DFT results

Calculations on an interstitial Ge atom (Ge_i) in ZB indium phosphide (in the lowest form on its migration path) with GGA-PBEsol (remark: the same calculation in r2SCAN missed its lab check) yield a relaxation volume in charge state +2 with the Fermi level at the valence band maximum of 24.6 Å^3 and a V_rel (q = +2, EF = CBM) of 50.3 Å^3. Calculations on an isolated pair of neutral He and Fe atoms (lowest electronic state found) with scalar-relativistic r2SCAN yield a ΔE from the lowest to the next-lowest electronic configuration found at R = 1.5 Å of 0.06 eV, a ΔE from the lowest to the next-lowest electronic configuration found at R = 1.6 Å of 0.01 eV, a ΔE from the lowest to the next-lowest electronic configuration found at R = 1.8 Å of 0.06 eV, a ΔE from the lowest to the next-lowest electronic configuration found at R = 2 Å of 0.10 eV, a ΔE from the lowest to the next-lowest electronic configuration found at R = 2.2 Å of 0.11 eV and a ΔE from the lowest to the next-lowest electronic configuration found at R = 2.4 Å of 0.12 eV.